[r²SCAN on r²SCAN+rVV10 geometries] Mo(110) with one threefold-site O atom per two top-layer Mo atoms (2×1 periodicity), reacted Si(OEt)4 (split into C6H15O3Si (on Mo and O) and C2H5O (on Mo)), adsorbed at a surface density of 0.89 × 10¹⁴ per cm² (remark: other products may be lower): work function with the adsorbate = 3.90 eV
[r²SCAN on r²SCAN+rVV10 geometries] clean TiN(100), reacted NF3 (split into N (on N and Ti) and 3 × F (on Ti)), adsorbed at a surface density of 0.86 × 10¹⁴ per cm² (remark: other products may be lower): work function with the adsorbate = 4.54 eV
[r²SCAN on r²SCAN+rVV10 geometries] 0.25 ML O(hcp)/Ru(0001)-(2×2), reacted HCl (split into Cl (on Ru) and H (on Ru)), adsorbed at a surface density of 0.99 × 10¹⁴ per cm² (remark: other products may be lower): work function with the adsorbate = 5.23 eV
[r²SCAN on r²SCAN+rVV10 geometries] bare Ir(111), reacted GeH4 (split into GeH (on Ir) and 3 × H (on Ir)), coverage 0.98 per nm² (remark: other products may be lower): work function with the adsorbate = 4.92 eV
[r²SCAN on r²SCAN+rVV10 geometries] clean NiSi(010) surface (indexed in Pnma with b as the shortest axis), reacted CH2F2 (split into CH2F (on Si) and F (on Si)), adsorbed at a surface density of 0.89 × 10¹⁴ per cm² (remark: the thin slab distorts; the surface is metastable, as it has a lower form; other products may be lower): work function with the adsorbate = 5.06 eV
[r²SCAN on r²SCAN+rVV10 geometries] pristine Cu(111), intact adsorbed Si2H6, adsorbed at a surface density of 1.14 × 10¹⁴ per cm² (remark: partly dissociated, with a bond stretched by over 18%; at best metastable, as a reacted form is lower): work function with the adsorbate = 4.45 eV
[r²SCAN on r²SCAN+rVV10 geometries] pristine W(110), reacted SiH(NMe2)3 (split into C6H18N3Si (on W) and H (on W)), adsorbed at a surface density of 0.88 × 10¹⁴ per cm² (remark: other products may be lower): work function with the adsorbate = 3.49 eV
[r²SCAN on r²SCAN+rVV10 geometries] bare NiAl(110), intact adsorbed SiH3, coverage 1.08 per nm²: work function with the adsorbate = 4.71 eV
[r²SCAN on r²SCAN+rVV10 geometries] pristine Rh(111), adsorbed product of the step TiCl4 → TiCl3* + Cl*, adsorbed at a surface density of 1.01 × 10¹⁴ per cm² (remark: the product may have lower forms): work function with the adsorbate = 5.41 eV
[r²SCAN on r²SCAN+rVV10 geometries] bare Co(0001), intact adsorbed acetic acid, coverage 1.19 per nm²: work function with the adsorbate = 3.75 eV
[r²SCAN on r²SCAN+rVV10 geometries] clean RuAl(110), intact adsorbed MoF6, adsorbed at a surface density of 1.00 × 10¹⁴ per cm² (remark: partly dissociated, with a bond stretched by over 18%; at best metastable, as a reacted form is lower): work function with the adsorbate = 5.71 eV